DFT results

With DFT (r2SCAN), we obtain for V_O with 2 added F near the a-HfO2/a-SiO2 interface (depth in a-HfO2 = 2.0 Å, relative to interface 1) (remark: one site in one model; not checked against measurements) a total detachment energy of 2 F to free atoms at unchanged charge state 0 of 12.59 eV and a total detachment energy of 2 F to free atoms, Fermi level at the conduction band edge of amorphous HfO2 of 11.53 eV.